First-principles data

a-InGaZnO (In:Ga:Zn = 1:2:1), O atom (bonded to 1 In and 2 Zn at 1.89 to 1.98 Å), pristine, quenched model 2; LAK on r2SCAN geometries (remark: such values missed their lab check; a learned potential made the glass); quadrupole coupling C_Q of ¹⁷O: 4.94 MHz
non-crystalline Ga₂O₃, O atom (bonded to 3 Ga; 2.60 Å from the defect) at an O vacancy (charge +2; the missing O was bonded to 3 Ga; nearest metals Ga at 1.8 Å, Ga at 2.2 Å, Ga at 2.4 Å, Ga at 2.4 Å and Ga at 3.2 Å); LAK on r2SCAN geometries (remark: such values missed their lab check; a learned potential made the glass; includes a lasting rearrangement of the glass); quadrupole coupling C_Q of ¹⁷O: 5.58 MHz
amorphous indium-gallium oxide (3:1 In:Ga), O atom (of a hydroxyl; neighbours In at 2.12 Å (which has 5 O), In at 2.23 Å (6 O), In at 2.25 Å (6 O); H at 0.984 Å; 0.98 Å from the defect) at interstitial H (charge -1; as a hydroxyl; nearest metals In at 2.6 Å, In at 2.6 Å, In at 2.6 Å, In at 2.8 Å and In at 3.1 Å); r²SCAN (remark: such values missed their lab check; a learned potential made the glass; it may ionize in a larger cell; metals trap two of the electrons, and in HSE06 such forms are almost never as stable as charge +1; includes a lasting rearrangement of the glass); quadrupole coupling C_Q of ¹⁷O: -6.11 MHz; field-gradient asymmetry η: 0.25
reduced-density amorphous InGaZnO₄ (ρ = 4.75 g cm⁻³), O atom (neighbours Ga at 1.88 Å (which has 4 O), Ga at 1.95 Å (4 O), Ga at 2.02 Å (4 O); 1.68 Å from the defect) at an O vacancy (charge +2; the missing O was bonded to 1 In and 2 Ga; nearest metals Ga at 1.9 Å, Ga at 2.0 Å, In at 2.4 Å, Ga at 3.3 Å and Ga at 3.5 Å); r²SCAN (remark: such values missed their lab check; a learned potential made the glass); quadrupole coupling C_Q of ¹⁷O: 5.83 MHz; field-gradient asymmetry η: 0.30
amorphous indium-gallium oxide (1:1 In:Ga), O atom (bonded to 2 In and 2 Ga; 3.70 Å from the defect) at interstitial H (charge -1; as H on metal; nearest metals Ga at 1.8 Å, In at 2.0 Å, In at 2.7 Å, In at 3.1 Å and In at 3.4 Å); LAK on r2SCAN geometries (remark: such values missed their lab check; a learned potential made the glass; usually not the lowest form at this charge; includes a lasting rearrangement of the glass); quadrupole coupling C_Q of ¹⁷O: 2.27 MHz
amorphous indium-zinc oxide (5:1 In:Zn), O atom (bonded to 3 In and 1 Zn; 3.88 Å from the defect) at an O vacancy holding one H (charge +1; as H on metal; the missing O was bonded to 4 In; nearest metals In at 2.2 Å, In at 2.3 Å, In at 2.5 Å, In at 2.7 Å and Zn at 2.9 Å); r²SCAN (remark: such values missed their lab check; a learned potential made the glass; the sign means little, as η is near 1); quadrupole coupling C_Q of ¹⁷O: 2.52 MHz; field-gradient asymmetry η: 0.97
non-crystalline In₂O₃, O atom (bonded to 5 In at 2.10 to 2.64 Å), pristine, quenched model 2; LAK on r2SCAN geometries (remark: such values missed their lab check; a learned potential made the glass); quadrupole coupling C_Q of ¹⁷O: 1.69 MHz
a-InGaZnO (In:Ga:Zn = 3:1:1), O atom (bonded to 4 In at 2.12 to 2.25 Å), pristine, quenched model 3; r2SCAN with semicore states (remark: such values missed their lab check; a learned potential made the glass); quadrupole coupling C_Q of ¹⁷O: -1.91 MHz
a-InGaZnO (In:Ga:Zn = 1:4:1), O atom (bonded to 1 In and 2 Ga; 3.65 Å from the defect) at interstitial H (charge -1; as a hydroxyl; nearest metals Ga at 2.4 Å, Zn at 2.6 Å, In at 2.8 Å, In at 2.9 Å and Ga at 3.2 Å); r²SCAN (remark: such values missed their lab check; a learned potential made the glass; metals trap two of the electrons, and in HSE06 such forms are almost never as stable as charge +1); quadrupole coupling C_Q of ¹⁷O: 4.63 MHz; field-gradient asymmetry η: 0.33
amorphous gallium-zinc oxide (1:5 Ga:Zn), O atom (bonded to 4 Zn; 3.81 Å from the defect) at an O vacancy (charge 0; the missing O was bonded to 4 Zn; nearest metals Zn at 1.5 Å, Zn at 1.6 Å, Zn at 2.3 Å, Zn at 2.4 Å and Zn at 3.6 Å); r²SCAN (remark: such values missed their lab check; a learned potential made the glass); quadrupole coupling C_Q of ¹⁷O: -3.68 MHz; field-gradient asymmetry η: 0.33
a-InGaZnO (In:Ga:Zn = 4:2:3), O atom (bonded to 1 In, 1 Ga and 1 Zn; 3.92 Å from the defect) at an O vacancy (charge 0; the missing O was bonded to 2 In, 1 Ga and 1 Zn; nearest metals In at 1.7 Å, Zn at 1.9 Å, In at 2.5 Å, Ga at 2.6 Å and Zn at 3.5 Å); HSE06 on r2SCAN geometries (remark: such values missed their lab check; a learned potential made the glass; it may ionize in a larger cell); quadrupole coupling C_Q of ¹⁷O: 4.78 MHz
amorphous In-Ga-Zn oxide (In:Ga:Zn = 2:3:1), O atom (bonded to 1 In and 2 Ga; 3.54 Å from the defect) at an O vacancy holding one H (charge +1; as H on metal; the missing O was bonded to 1 In and 2 Ga; nearest metals Ga at 2.0 Å, In at 2.0 Å, Ga at 2.4 Å, Ga at 3.5 Å and Zn at 3.5 Å); HSE06 on r2SCAN geometries (remark: such values missed their lab check; a learned potential made the glass); quadrupole coupling C_Q of ¹⁷O: 3.62 MHz
amorphous In-Ga-Zn oxide (In:Ga:Zn = 2:2:1), O atom (bonded to 1 In, 1 Ga and 2 Zn at 1.81 to 2.44 Å), defect-free, quenched sample 6; HSE06 on r2SCAN geometries (remark: such values missed their lab check; a learned potential made the glass); quadrupole coupling C_Q of ¹⁷O: 3.06 MHz
amorphous Ga-Zn oxide (Ga:Zn = 1:2), O atom (bonded to 1 Ga and 3 Zn at 1.87 to 2.18 Å), defect-free, quenched sample 1; LAK on r2SCAN geometries (remark: such values missed their lab check; a learned potential made the glass); quadrupole coupling C_Q of ¹⁷O: 1.51 MHz
a-InGaZnO (In:Ga:Zn = 2:1:1), O atom (bonded to 1 In, 1 Ga and 2 Zn; 3.27 Å from the defect) at an O vacancy holding one H (charge +1; as H on metal; the missing O was bonded to 1 In, 1 Ga and 1 Zn; nearest metals Ga at 1.8 Å, In at 2.3 Å, Zn at 2.6 Å, Ga at 3.3 Å and Zn at 3.5 Å); HSE06 on r2SCAN geometries (remark: such values missed their lab check; a learned potential made the glass); quadrupole coupling C_Q of ¹⁷O: 3.76 MHz
a-InGaZnO (In:Ga:Zn = 3:1:2), O atom (bonded to 3 In and 1 Zn; to 2 In and 1 Zn without the defect; 2.96 Å from the defect) at interstitial H (charge -1; as H on metal; nearest metals In at 1.7 Å, In at 3.1 Å, In at 3.3 Å, Ga at 3.6 Å and Zn at 3.7 Å); r²SCAN (remark: such values missed their lab check; a learned potential made the glass; usually not the lowest form at this charge); quadrupole coupling C_Q of ¹⁷O: -3.43 MHz; field-gradient asymmetry η: 0.44
amorphous indium-zinc oxide (2:1 In:Zn), O atom (bonded to 3 In; 3.59 Å from the defect) at interstitial H (charge +1; as a hydroxyl; nearest metals In at 2.6 Å, Zn at 2.6 Å, In at 2.7 Å, In at 3.1 Å and In at 3.2 Å); LAK on r2SCAN geometries (remark: such values missed their lab check; a learned potential made the glass; includes a lasting rearrangement of the glass); quadrupole coupling C_Q of ¹⁷O: 3.70 MHz
a-InGaZnO (In:Ga:Zn = 1:3:6), O atom (bonded to 1 In and 3 Zn; 3.74 Å from the defect) at an O vacancy (charge 0; the missing O was bonded to 1 In, 2 Ga and 1 Zn; nearest metals Ga at 1.7 Å, Ga at 1.7 Å, Zn at 1.8 Å, In at 2.7 Å and Ga at 3.2 Å); r²SCAN (remark: such values missed their lab check; a learned potential made the glass); quadrupole coupling C_Q of ¹⁷O: 1.67 MHz; field-gradient asymmetry η: 0.77
amorphous In-Zn oxide (In:Zn = 1:1), O atom (bonded to 3 In at 2.06 to 2.14 Å), defect-free, quenched sample 2; HSE06 on r2SCAN geometries (remark: such values missed their lab check; a learned potential made the glass); quadrupole coupling C_Q of ¹⁷O: 5.18 MHz
a-InGaZnO (In:Ga:Zn = 1:1:2), O atom (bonded to 4 Zn; 2.63 Å from the defect) at an O vacancy holding one H (charge -1; as H on metal; the missing O was bonded to 1 In, 1 Ga and 2 Zn; nearest metals Zn at 2.0 Å, Ga at 2.0 Å, In at 2.1 Å, Zn at 2.3 Å and Zn at 3.4 Å); LAK on r2SCAN geometries (remark: such values missed their lab check; a learned potential made the glass; it may ionize in a larger cell; metals trap two of the electrons, and in HSE06 such forms are almost never as stable as charge +1); quadrupole coupling C_Q of ¹⁷O: 3.43 MHz
amorphous indium-zinc oxide (1:3 In:Zn), O atom (bonded to 2 In and 2 Zn; 3.51 Å from the defect) at interstitial H (charge -1; as H on metal; nearest metals Zn at 1.7 Å, Zn at 1.8 Å, In at 2.7 Å, Zn at 2.7 Å and Zn at 2.9 Å); HSE06 on r2SCAN geometries (remark: such values missed their lab check; a learned potential made the glass; usually not the lowest form at this charge); quadrupole coupling C_Q of ¹⁷O: 2.09 MHz
a-InGaZnO (In:Ga:Zn = 4:1:1), O atom (bonded to 2 In, 1 Ga and 1 Zn at 1.89 to 2.40 Å), pristine, quenched model 3; r²SCAN (remark: such values missed their lab check; a learned potential made the glass); quadrupole coupling C_Q of ¹⁷O: 2.00 MHz; field-gradient asymmetry η: 0.29
a-InGaZnO (In:Ga:Zn = 1:1:4), O atom (bonded to 2 In and 2 Zn; to 3 In and 1 Zn without the defect; 2.99 Å from the defect) at an O vacancy holding one H (charge +1; as H on metal; the missing O was bonded to 4 Zn; nearest metals Zn at 2.1 Å, Zn at 2.3 Å, Zn at 2.4 Å, Zn at 2.6 Å and Zn at 3.3 Å); LAK on r2SCAN geometries (remark: such values missed their lab check; a learned potential made the glass; includes a lasting rearrangement of the glass); quadrupole coupling C_Q of ¹⁷O: -1.93 MHz
amorphous In-Ga-Zn oxide (In:Ga:Zn = 10:1:1), O atom (bonded to 2 In and 1 Ga at 1.87 to 2.19 Å), defect-free, quenched sample 3; LAK on r2SCAN geometries (remark: such values missed their lab check; a learned potential made the glass); quadrupole coupling C_Q of ¹⁷O: 2.81 MHz
a-InGaZnO (In:Ga:Zn = 1:3:2), O atom (bonded to 2 Ga and 1 Zn; 3.94 Å from the defect) at interstitial H (charge +1; as a hydroxyl; nearest metals Ga at 2.3 Å, Zn at 2.4 Å, Ga at 3.3 Å, Zn at 3.3 Å and Zn at 3.4 Å); r²SCAN (remark: such values missed their lab check; a learned potential made the glass); quadrupole coupling C_Q of ¹⁷O: 5.58 MHz; field-gradient asymmetry η: 0.65
a-InGaZnO (In:Ga:Zn = 3:2:1), O atom (bonded to 2 In, 1 Ga and 1 Zn; 2.73 Å from the defect) at interstitial H (charge -1; as H on metal; nearest metals In at 1.7 Å, Zn at 2.8 Å, In at 3.1 Å, Ga at 3.2 Å and Ga at 3.2 Å); LAK on r2SCAN geometries (remark: such values missed their lab check; a learned potential made the glass; usually not the lowest form at this charge); quadrupole coupling C_Q of ¹⁷O: -3.16 MHz
amorphous indium-zinc oxide (1:2 In:Zn), O atom (bonded to 2 In and 2 Zn at 1.94 to 2.36 Å), pristine, quenched model 2; r2SCAN with semicore states (remark: such values missed their lab check; a learned potential made the glass); quadrupole coupling C_Q of ¹⁷O: -3.00 MHz